DFT results

free-standing rock-salt (Fm-3m) GaN(110) slab with 10 cation layers, 2×2 cell, with 3 H2O taken up on each face per 50 Å² cell by r2SCAN+rVV10 (remark: not checked against measurements; the film's outer layers changed phase) → mean d(O–cation) of interior O with 4 cation neighbours 2.04 angstrom, mean Bader charge of O bound to 4 cations inside the film -1.34 e